Calculated properties

With hybrid DFT (HSE06), we obtain for a 2D sheet of SSeSn a VBM depth below vacuum of 6.74 eV.
Calculations on a 2D sheet of Sb2SnTe4 with DFT (PBE) yield a VBM depth below vacuum of 4.97 eV.
Calculations on a 2D sheet of ordered GaSe0.5S0.5 with r²SCAN+D3(BJ) (remark: doubtful) yield a VBM depth below vacuum of 6.41 eV.
With DFT (PBE), we obtain for a 2D sheet of ordered Hf0.75Ti0.25S2 (biaxially strained in plane by -2%) a VBM depth below vacuum of 5.94 eV.